DFT results

## Cu5NiSn2 (I4/mmm)
vdW-DF2 results
remark: doubtful
energy of mixing from Ni3Sn and Cu3Sn in the Pm-3m structure: 9.469 meV/atom